DFT results

Formula  Symmetry  System  Method  Remark  Result
MgZnAsCl  -  sheet, +0.5% biaxial strain in its plane  DFT-PBE  -  average nearest-neighbor distance ⟨dNN⟩ 2.514 Å; thickness between the outermost atoms 3.576 Å; shortest Mg–neighbor distance in the first coordination shell 2.640 Å; distance from magnesium to the furthest atom in its first coordination sphere 3.287 Å
Sn₆SSe₃Te₂  Cm  keeping the Ge₆SSe₃Te₂ lattice  DFT-PBEsol  -  average nearest-neighbor distance ⟨dNN⟩ 2.824 Å; average distance from the Sn site to the atoms in its nearest-neighbour shell 2.850 Å
InGaTe₃  -  nanosheet  DFT-PBE  -  average nearest-neighbor distance ⟨dNN⟩ 2.745 Å; thickness between the outermost atoms 7.119 Å; lattice parameter a 4.295 Å; average distance from the Te site to the atoms in its nearest-neighbour shell 2.794 Å
LiSbS₂  R-3m  [11-20] axis strained by +2%, remaining dimensions unchanged  DFT-PBEsol  -  average nearest-neighbor distance ⟨dNN⟩ 2.687 Å; shortest Sb–neighbor distance in the first coordination shell 2.739 Å; distance from antimony to the furthest atom in its first coordination sphere 2.751 Å
ZnGeO₂  P4mm  keeping the SnGeO₂ lattice  rev-vdW-DF2  -  average nearest-neighbor distance ⟨dNN⟩ 2.010 Å; mean Zn-site bond distance (CN = 4) 1.981 Å
Ta₃Al₃C₅  P6₃/mmc  [1-100] axis strained by +1%, remaining dimensions unchanged  DFT-PBEsol  -  average nearest-neighbor distance ⟨dNN⟩ 2.086 Å; shortest Al–neighbor distance in the first coordination shell 1.881 Å; distance from aluminum to the furthest atom in its first coordination sphere 2.042 Å
molybdenum ditelluride  -  nanosheet, biaxially strained in plane by +2.4%  DFT-PBE  -  average nearest-neighbor distance ⟨dNN⟩ 2.747 Å; thickness between the outermost atoms 3.552 Å; shortest Te–neighbor distance in the first coordination shell 2.747 Å; distance from tellurium to the furthest atom in its first coordination sphere 2.747 Å
WTeMo2O12  Cm  -1.5% biaxial strain in the (001) plane, other dimensions held  DFT-PBEsol  -  average nearest-neighbor distance ⟨dNN⟩ 1.807 Å; shortest W–neighbor distance in the first coordination shell 1.778 Å; distance from tungsten to the furthest atom in its first coordination sphere 2.097 Å
Cr₃MnGaSn  P4mm  keeping the Cr₃MnGaAl lattice  DFT-PBEsol  -  average nearest-neighbor distance ⟨dNN⟩ 2.423 Å; mean Sn-site bond distance (CN = 14) 2.749 Å
NiPO₃  -  nanosheet  DFT-PBEsol  not the ground state  average nearest-neighbor distance ⟨dNN⟩ 1.671 Å; thickness between the outermost atoms 2.672 Å; lattice parameter a 4.814 Å; mean Ni-site bond distance (CN = 6) 2.118 Å
Janus MoSSe  -  keeping the GeSSe lattice  rev-vdW-DF2  -  average nearest-neighbor distance ⟨dNN⟩ 2.509 Å; mean Mo-site bond distance (CN = 6) 2.534 Å
Mn2AlTaO6  Fm-3m  on the lattice of Mg2AlTaO6  DFT-PBEsol  -  average nearest-neighbor distance ⟨dNN⟩ 2.018 Å; mean Mn-site bond distance (CN = 12) 2.678 Å
Mg₂ZnO₃  P-3m1  [0001] axis strained by -3.6%, remaining dimensions unchanged  DFT-PBE  -  average nearest-neighbor distance ⟨dNN⟩ 2.103 Å; shortest Zn–neighbor distance in the first coordination shell 2.140 Å; distance from zinc to the furthest atom in its first coordination sphere 2.140 Å
Ga₂Al₃P₂As₃  R3m  [1-100] axis strained by +3%, remaining dimensions unchanged  DFT-PBEsol  -  average nearest-neighbor distance ⟨dNN⟩ 2.421 Å; shortest As–neighbor distance in the first coordination shell 2.451 Å; distance from arsenic to the furthest atom in its first coordination sphere 2.476 Å
Ga₂Al₃BN₆  P3m1  keeping the In₂Al₃BN₆ lattice  DFT-PBE  -  average nearest-neighbor distance ⟨dNN⟩ 1.900 Å; mean Ga-site bond distance (CN = 4) 2.013 Å
ZrVS₄  -  nanosheet  DFT-PBEsol  -  average nearest-neighbor distance ⟨dNN⟩ 2.408 Å; thickness between the outermost atoms 2.983 Å; lattice parameter a 3.408 Å; b-axis lattice constant 5.915 Å; mean Zr-site bond distance (CN = 6) 2.518 Å
In₃GaTe₂Se₂  Cm  [100] axis strained by -1.5%, remaining dimensions unchanged  PBE+D3(BJ)  -  average nearest-neighbor distance ⟨dNN⟩ 2.648 Å; shortest Te–neighbor distance in the first coordination shell 2.688 Å; distance from tellurium to the furthest atom in its first coordination sphere 2.835 Å
InGaO3  R-3  +1.12% shear strain between [1-100] and [11-20]  DFT-PBE  -  average nearest-neighbor distance ⟨dNN⟩ 2.008 Å; shortest Ga–neighbor distance in the first coordination shell 1.975 Å; distance from gallium to the furthest atom in its first coordination sphere 2.100 Å
HfMgZn₄  Pmma  +1.5% biaxial strain in (001), no Poisson relaxation  DFT-PBE  -  average nearest-neighbor distance ⟨dNN⟩ 2.729 Å; shortest Hf–neighbor distance in the first coordination shell 2.953 Å; distance from hafnium to the furthest atom in its first coordination sphere 3.227 Å
alpha-magnesium antimonide  -  [0001] axis strained by +1.6%, remaining dimensions unchanged  DFT-PBEsol  -  average nearest-neighbor distance ⟨dNN⟩ 2.885 Å; shortest Sb–neighbor distance in the first coordination shell 2.831 Å; distance from antimony to the furthest atom in its first coordination sphere 3.100 Å
Bi2Te3  -  sheet, +2% biaxial strain in its plane  DFT-PBEsol  -  average nearest-neighbor distance ⟨dNN⟩ 3.094 Å; thickness between the outermost atoms 7.344 Å; shortest Bi–neighbor distance in the first coordination shell 3.057 Å; distance from bismuth to the furthest atom in its first coordination sphere 3.239 Å
ZrTe2  P-3m1  on the lattice of RhTe2  PBE+D3(BJ)  -  average nearest-neighbor distance ⟨dNN⟩ 2.750 Å; mean Zr-site bond distance (CN = 6) 2.750 Å
tungsten disulfide  -  nanosheet, biaxially strained in plane by +1%  DFT-PBE  -  average nearest-neighbor distance ⟨dNN⟩ 2.427 Å; thickness between the outermost atoms 3.121 Å; shortest W–neighbor distance in the first coordination shell 2.427 Å; distance from tungsten to the furthest atom in its first coordination sphere 2.427 Å
CdNiTiTe4  -  sheet, +0.5% biaxial strain in its plane  DFT-PBE  -  average nearest-neighbor distance ⟨dNN⟩ 2.757 Å; thickness between the outermost atoms 10.68 Å; shortest Ti–neighbor distance in the first coordination shell 2.760 Å; distance from titanium to the furthest atom in its first coordination sphere 2.890 Å